DFT results

## La2Sc4As2S in Cm, monoclinic
r²SCAN results
mass per unit volume: 4.874 g cm⁻³
mean nearest-neighbour (NN) spacing: 2.722 Å
unit cell dimension a: 12.43 Å
b lattice parameter: 3.869 Å
lattice parameter c: 9.071 Å
conventional unit cell angle β: 92.72 degrees